Calculated properties

At the PBEsol level, CoZr3 (Pnma, no. 62) shows an E_f of -0.20 eV/atom.
According to r²SCAN, Li8Sb2S7 (P2, no. 3) has a magnetic moment of 0.00 Bohr magnetons per atom.
At the r²SCAN level, Y3Sc9Ge4 (P4mm) shows a magnetic moment of 0.00 Bohr magnetons per atom.
At the PBE level, LaCeSb (I4/mmm) shows an E_f of -0.89 eV/atom.